Simulation summary

With PBEsol+DMFT, we obtain for a neutral Ba vacancy in BaYCo2O5 in P4/mmm (36-atom cell) a largest long-lived d-shell local moment in the paramagnetic state of 3.302 Bohr magnetons and a largest instantaneous d-shell magnetic moment of 3.368 Bohr magnetons. Calculations on Nb2WVS8 in Pmm2 with PBEsol+DMFT yield a largest long-lived d-shell local moment in the paramagnetic state of 0.735 Bohr magnetons, a largest instantaneous d-shell magnetic moment of 1.897 Bohr magnetons and a quasiparticle mass renormalization of 1.437. With PBEsol+DMFT, we obtain for the (001) surface of Fe5Co6Ga in Immm (6.0 Å film) a largest long-lived d-shell local moment in the paramagnetic state of 2.597 Bohr magnetons and a largest instantaneous d-shell magnetic moment of 2.793 Bohr magnetons. Calculations on silver at the gold position (next to 5 Au, 4 Sc and 1 V) in ScVAu4 in P4/mmm (1/16 substitution) with PBEsol+DMFT yield a largest long-lived d-shell local moment in the paramagnetic state of 2.511 Bohr magnetons and a largest instantaneous d-shell magnetic moment of 2.933 Bohr magnetons. Calculations on a neutral tantalum antisite on the arsenic site (next to 4 As, 4 Ta and 1 V) in TaVSi2As2 in P4mm (24 atoms per supercell) with PBEsol+DMFT yield a largest long-lived d-shell local moment in the paramagnetic state of 0.195 Bohr magnetons and a largest instantaneous d-shell magnetic moment of 1.850 Bohr magnetons. With PBEsol+DMFT, we obtain for a (110)-oriented surface of L21 Zr2TiAl (9.5 Å slab) a largest long-lived d-shell local moment in the paramagnetic state of 1.057 Bohr magnetons, a largest instantaneous d-shell magnetic moment of 1.884 Bohr magnetons and a quasiparticle mass renormalization of 1.594. Calculations on a (101)-oriented surface of Fe5AlSi4 in P4/mmm (5.4 Å slab) with PBEsol+DMFT yield a largest long-lived d-shell local moment in the paramagnetic state of 1.923 Bohr magnetons and a largest instantaneous d-shell magnetic moment of 2.348 Bohr magnetons. Calculations on manganese at the vanadium position in VZrCN in R-3m (1/8 substitution) with PBEsol+DMFT yield a largest long-lived d-shell local moment in the paramagnetic state of 0.629 Bohr magnetons and a largest instantaneous d-shell magnetic moment of 1.941 Bohr magnetons. Calculations on a neutral O vacancy (site 3 of 3) in K2BaCuN6O12 in Fmmm (44-atom cell) with PBEsol+DMFT yield a largest long-lived d-shell local moment in the paramagnetic state of 0.000 Bohr magnetons and a largest instantaneous d-shell magnetic moment of 0.220 Bohr magnetons. With PBEsol+DMFT, we obtain for Fe4Pt5Ni4 in I4/m a largest long-lived d-shell local moment in the paramagnetic state of 2.596 Bohr magnetons and a largest instantaneous d-shell magnetic moment of 2.817 Bohr magnetons. With PBEsol+DMFT, we obtain for MnCo2Ge in Fm-3m a largest long-lived d-shell local moment in the paramagnetic state of 3.365 Bohr magnetons and a largest instantaneous d-shell magnetic moment of 3.551 Bohr magnetons. With PBEsol+DMFT, we obtain for A15 Nb3Au a largest long-lived d-shell local moment in the paramagnetic state of 0.221 Bohr magnetons and a largest instantaneous d-shell magnetic moment of 1.759 Bohr magnetons. With PBEsol+DMFT, we obtain for a sheet of Mn2GeBr6 in C2/m (2 layers) a largest long-lived d-shell local moment in the paramagnetic state of 4.870 Bohr magnetons and a largest instantaneous d-shell magnetic moment of 4.883 Bohr magnetons. With PBEsol+DMFT, we obtain for beryllium at the nickel position in wolframite-type NiMoO4 (1/4 substitution) (remark: not the ground state) a largest long-lived d-shell local moment in the paramagnetic state of 1.827 Bohr magnetons and a largest instantaneous d-shell magnetic moment of 1.882 Bohr magnetons. With PBEsol+DMFT, we obtain for chromium at the manganese position in KMnF3 in I4/mcm (1/8 substitution) a largest long-lived d-shell local moment in the paramagnetic state of 4.913 Bohr magnetons and a largest instantaneous d-shell magnetic moment of 4.921 Bohr magnetons. Calculations on PbMn2O6 in P-31m with PBEsol+DMFT (remark: not the ground state) yield a largest long-lived d-shell local moment in the paramagnetic state of 2.855 Bohr magnetons and a largest instantaneous d-shell magnetic moment of 3.076 Bohr magnetons. Calculations on LiFeSiO4 in Pc with PBEsol+DMFT yield a largest long-lived d-shell local moment in the paramagnetic state of 4.705 Bohr magnetons and a largest instantaneous d-shell magnetic moment of 4.732 Bohr magnetons. Calculations on the (10-10) surface of Hf3Co2Zn3 in P-62m (5.8 Å film) with PBEsol+DMFT yield a largest long-lived d-shell local moment in the paramagnetic state of 0.223 Bohr magnetons, a largest instantaneous d-shell magnetic moment of 1.417 Bohr magnetons and a quasiparticle mass renormalization of 1.179. Calculations on a (001) surface slab of FeF2 (thickness ~10 Å, Cl replacing the outermost F atoms) with PBEsol+DMFT yield a largest long-lived d-shell local moment in the paramagnetic state of 3.914 Bohr magnetons and a largest instantaneous d-shell magnetic moment of 3.928 Bohr magnetons. With PBEsol+DMFT, we obtain for PrTiGe in P4/nmm a largest long-lived d-shell local moment in the paramagnetic state of 0.356 Bohr magnetons, a largest instantaneous d-shell magnetic moment of 1.653 Bohr magnetons and a quasiparticle mass renormalization of 1.215. With PBEsol+DMFT, we obtain for iron at the titanium position in baddeleyite-type TiO2 in P21/c (1/16 substitution) a largest long-lived d-shell local moment in the paramagnetic state of 3.807 Bohr magnetons and a largest instantaneous d-shell magnetic moment of 3.927 Bohr magnetons. With PBEsol+DMFT, we obtain for a (010)-oriented surface of Co2P2O7 in P21/c (4.8 Å slab) (remark: not the ground state) a largest long-lived d-shell local moment in the paramagnetic state of 2.929 Bohr magnetons and a largest instantaneous d-shell magnetic moment of 2.942 Bohr magnetons. With PBEsol+DMFT, we obtain for the (10-10) surface of Mg2RhSi in P63/mmc (3.6 Å film) a largest long-lived d-shell local moment in the paramagnetic state of 0.010 Bohr magnetons, a largest instantaneous d-shell magnetic moment of 0.989 Bohr magnetons and a quasiparticle mass renormalization of 1.017. With PBEsol+DMFT, we obtain for bromine at the oxygen position in 2H-BaNiO3 (5.56% Br doping) a largest long-lived d-shell local moment in the paramagnetic state of 0.455 Bohr magnetons and a largest instantaneous d-shell magnetic moment of 1.239 Bohr magnetons.